| formula | case | method | remark | result |
|---|---|---|---|---|
| SiO2(101) (α-cristobalite) with a surface hydroxyl density of 4.9 nm⁻² in the form of single silanols | etch step (*CH2)(*O)2SiF + H(g) → (*O)2SiHF + *CH2• (H• breaking the Si-C back bond, from the Si side; CH2 in place of one of the site's O neighbours), 1.63 nm² cell | HSE06-D3(BJ)//r²SCAN+rVV10 | this method missed its lab check on barriers; semilocal DFT tends to lower or remove radicals' barriers | activation energy from the adsorbed state 0.93 eV; transition-state energy relative to the separated reactants 0.90 eV; reverse activation energy 0.40 eV; overall energy barrier (largest energy rise from any state to any later state) 0.93 eV |
| otherwise hydrogen-terminated Si(001) 2x1 surface with non-rebonded SB-type steps | reaction GeH4(g) → GeH3* + H* (dissociative adsorption) at two neighbouring atoms of a step's edge (bare Si and bare Si), 4.73 nm² cell | r²SCAN+rVV10 | this method missed its lab check on barriers; a spin crossing wasn't calculated | activation energy from the adsorbed state 0.13 eV; transition-state energy relative to the separated reactants -0.09 eV; reverse activation energy 2.34 eV; overall activation energy, largest rise from any state to a later one 0.13 eV |
| a-Si3N4 with an areal density of 4.3 per nm² for NH2 and 4.3 per nm² for NH | reaction N-H* + Mo(NtBu)2(NMe2)2 → N-Mo(NtBu)2(NMe2)* + HNMe2 (Mo(NtBu)2(NMe2)2 = bis(tert-butylimido)bis(dimethylamido)molybdenum) at a full inhibitor layer of acetic acid (bound by AcOH + NH2* → C2H3O2* + NH3; 4.3 per nm²), 1.16 nm² cell | HSE06-D3(BJ)//r²SCAN+rVV10 | not checked against measurements; an unconfirmed saddle; crowded by its periodic images; its edge-sharing tetrahedra may be unusually reactive; one patch of a glass that a learned potential made; the slab has a lower form | activation barrier from the adsorbed state 2.40 eV |
| clean TiN(100) | reaction Ru(tmm)(CO)3 → Ru(tmm)(CO)2* + CO* (Ru(tmm)(CO)3 = tricarbonyl(trimethylenemethane)ruthenium) at a full inhibitor layer of 1-hexyne (bound by BuCCH → C6H9* + ½ H2; 5.6 per nm²), 1.78 nm² cell | optB88-vdW//r²SCAN+rVV10 | not checked against measurements; a higher saddle may lie on the way; a spectator ligand has slipped on or left its metal; an unconfirmed saddle; its electronic state is in doubt; the inhibitors move aside, over an unknown barrier | activation barrier from the adsorbed state 2.71 eV |
| 4H-SiC(000-1) with all other sites capped by H | reaction SiH3* → SiH2* + H* (decomposition of an adsorbed fragment; the group's H moves to a surface C atom that is two bonds from its site) at two neighbouring top atoms (C-SiH3 and bare C), 0.98 nm² cell | ωB97M-V//r²SCAN+rVV10 with a CCSD(T) cluster correction | r2SCAN+rVV10 missed its lab check on barriers | E_a 0.81 eV; reverse activation energy 1.34 eV |
| Si0.5Ge0.5(100)-2×1 surface with one hydrogen atom bonded to each end of every dimer | reaction Ge2H6 → GeH2(GeH3)* + H* (opening one of the surface's Si-Ge bonds), 1.22 nm² cell | rev-vdW-DF2//r²SCAN+rVV10 | r2SCAN+rVV10 missed its lab check on barriers; one random arrangement of the alloy | activation barrier from the adsorbed state 1.82 eV; transition-state energy relative to the separated reactants 1.48 eV |
| amorphous Al2O3 with 7.2 OH/nm² | reaction CHO2* + H2 → HCOOH + H* at a full inhibitor layer of HCOOH (bound by HCOOH + OH* → CHO2* + H2O; 4.5 per nm²), 1.11 nm² cell | rev-vdW-DF2//r²SCAN+rVV10 | r2SCAN+rVV10 missed its lab check on layers' densities and losses; one patch of a glass that a learned potential made; the slab has a lower form | activation barrier from the adsorbed state 1.51 eV; transition-state energy relative to the separated reactants 1.42 eV; energy of the adsorbed products relative to the separated reactants 1.20 eV; ΔE_rxn (separated reactants → separated products) 2.13 eV; ΔE_des (gaseous product) 0.94 eV |
| hydrogen-passivated germanium (111) surface | reaction Ge2H6(g) + H* → GeH3* + GeH4(g) (exchange with a surface group; the molecule's Ge atom gives one of its own H atoms to the leaving group, and takes the surface's) at a surface Ge atom, 1.25 nm² cell | rev-vdW-DF2//r²SCAN+rVV10 | not checked against measurements; the saddle covers only part of the step | activation energy from the adsorbed state 1.34 eV; transition-state energy relative to the separated reactants 1.13 eV; energy barrier of the reverse surface reaction, from adsorbed products 1.56 eV; effective energy barrier including the desorption step (largest climb from any state to any later state) 1.34 eV |